DFT results

- Ce-doped MgZnO₂ (Pmc2₁) with 3.12% of the Mg sites replaced by Ce (6.6×10²⁰ cm⁻³), ordered alloy, neutral dopants in a periodic supercell, undoped r2SCAN lattice parameters, without SOC: DFT (r2SCAN) (remark: the same calculation in HSE06 missed its lab check) theoretical change in the gap between the host-like VBM and CBM on doping -0.007 eV
- Si₀.₅Ge₀.₅(100), with OH on each dimer's Si and H on its Ge, on alternate sides of the row, band of the bend of OH bonded to Si (mixed with the Si-O stretch of OH bonded to Si; motion of the slab's own bonds; one mode per cell), 1.2 nm² surface cell: rev-vdW-DF2 (remark: not checked against measurements; one random arrangement of the alloy) out-of-plane IR intensity per cell 19 km/mol
- InAs (F-43m) with Pb on 6.25% of the In sites (1.1×10²¹ cm⁻³), periodic array of neutral dopants, at the undoped r2SCAN+rVV10 lattice, no spin-orbit coupling: HSE06 on r2SCAN geometries (remark: not checked against measurements; unreliable, as the coarse k-mesh may polarize the carriers falsely; its carriers are neither clearly free nor bound) VB edge exchange splitting (minority spin minus majority spin) 0.027 eV, conduction band edge spin splitting (minority minus majority) 0.099 eV
- quartz (SiO₂) [P3₂21], Li–Al complex (Liᵢ–Al_Si), charge +1, spin 1/2, about C1 symmetry, nucleus: O with 1 Si at 1.61 Å, 1 Al at 1.73 Å and 1 Li at 1.96 Å, 2.76 Å from the atom with the most spin: r2SCAN on HSE06 geometries (remark: HSE06, which gave the structure, may spread the hole too far; in a test radical the isotropic part was over 25% off the all-electron value) ¹⁷O isotropic hyperfine coupling constant -9.68 MHz, A_dip(¹⁷O) (A∥ = A_iso + 2A_dip) -16.4 MHz
- W [Im3̄m], randomly placed Ti atoms on W sites, 6.0 for every 100 atomic sites of the perfect crystal: r2SCAN on PBEsol geometries g(EF), electronic density of states per atom at the Fermi level 0.36 states/(eV atom)
- Si on Hf's site near the interface of HfO2 on Si(001), 3.5 Å into the amorphous HfO2 from interface 1, the upper (001) face of Si against HfO2, at a site bonded to 8 O, Fermi level at the VBM of Si, against Si and hcp Hf: hybrid DFT (HSE06) (remark: one site in one model; not converged with the cell's size; a hybrid's energy for a metal is a doubtful reference; not checked against measurements) ΔEf, charge state 0 2.73 eV
- m-ZrO₂, F–Cl complex (F_O–Cl_O), charge -1, spin 1/2, on the O site with 3 Zr at a mean 2.09 Å and the O site with 3 Zr at a mean 2.09 Å, about C1 symmetry, nucleus: Zr with 7 O at 2.06 to 2.29 Å, 3.26 Å from the atom with the most spin: r2SCAN on HSE06 geometries (remark: hardly checked against measurements for such a metal; this charge is never the stable one; much of the isotropic part may be the PAW potential's error; the isotropic part is numerically unsure by about 3 MHz; the orbital term is left out, and may be large; the isotropic part lacks core polarization; in a test radical the isotropic part was over 25% off the all-electron value) ⁹¹Zr isotropic hyperfine coupling constant 15.6 MHz
- gas-phase dissociative ionization e⁻ + Pt(CO)2(PMe3) → Pt(CO)(PMe3)⁺ + CO + 2 e⁻: B2GP-PLYP-D3(BJ)//ωB97X-D3(BJ) (remark: not checked against measurements) thermodynamic threshold energy at 0 K 8.63 eV
- the reaction CH3CH2CH2CH2* → CH3CH2CH2CH* + H* on Ir(100): r2SCAN+rVV10//rev-vdW-DF2 (remark: not checked against measurements) surface reaction energy ΔE, each adsorbate in its own cell -0.51 eV
- 4H-SiC [P63mc], F on C's site next to a vacancy of C, on the quasi-cubic site of C and the quasi-cubic site of C, net spin 1 μB at charge 0 and 0 μB at charge -1: hybrid DFT (HSE06) (remark: such energies were too low in their lab check) vertical luminescence energy for conduction-band electron capture, initial defect charge 0 0.33 eV, vertical photoionization energy for electron emission from charge state -1 1.57 eV, vertical emission energy for radiative hole capture at charge state -1 1.57 eV, vertical optical ionization energy, hole to the valence band, initial charge state 0 2.81 eV
- GaAs [F-43m], C on Ga's site at the Ga core of the perfect 60° dislocation, Burgers vector 1/2⟨110⟩, line along ⟨110⟩, glide plane (111), core structure: glide set, with a 5/7 ring and a single period, one defect per 16.0 Å of line: DFT (r2SCAN) (remark: not checked against measurements) core-site defect level (0/-1) above bulk Ev 0.56 eV, ε(+1/0) − E_VBM in the bulk 0.85 eV
- Al8SbAs7 [F-43m], Sn on Al's site, an ordered alloy, on the 16e site with 4 As neighbours at a mean 2.48 Å: DFT (r2SCAN) Bader charge of the Sn atom in charge state +1 0.87 e
- IrAl [Pm3̄m], free-standing 2 nm diameter [111] nanowire, 122 atoms/cell, cell formula Al₆₁Ir₆₁, 300 K, I ∥ wire axis, site-projected within atomic spheres: DFT (r2SCAN) ballistic conductance fraction at undercoordinated sites 60.0 %
- wurtzite AlN [P63mc], Mg on Al's site next to Y on Al's site, charge -1, atom: Mg with 4 N at 2.00 to 2.06 Å, part of the defect: PBEsol ΔSCF on r2SCAN geometries (remark: such values missed their lab check, which had only other elements; the frozen core may make Mg's shifts 10 to 20% too large) Mg 2p BE shift referenced to the magnesium-on-aluminum defect with charge -1 0.01 eV
- amorphous Ga-Zn-O with Ga:Zn = 1:1, O atom (bonded to 1 Ga and 3 Zn; to 2 Ga and 2 Zn without the defect; 4.00 Å from the defect) at an O vacancy with one H 3.9 Å away (charge -1; as H on metal; the missing O was bonded to 3 Ga; the metals nearest to the vacant site are Ga at 1.3 Å, Ga at 1.5 Å, Zn at 1.8 Å, Zn at 3.2 Å and Zn at 3.3 Å): HSE06 on r2SCAN geometries (remark: such values missed their lab check; a learned potential made the glass; metals trap two of the electrons; the sign means little, as η is near 1) ¹⁷O quadrupole coupling C_Q (eQV_zz/h) -2.64 MHz
- ferroelectric orthorhombic HfO₂, In incorporated on the Hf sublattice (In_Hf), charge -2, spin 1/2, about C1 symmetry, nucleus: Hf with 7 O at 2.03 to 2.29 Å, 3.67 Å from the atom with the most spin: PBEsol on HSE06 geometries (remark: this charge is never the stable one; the electron may be partly the host's own) site spin magnetisation (Voronoi-cell integration) 0.018 electrons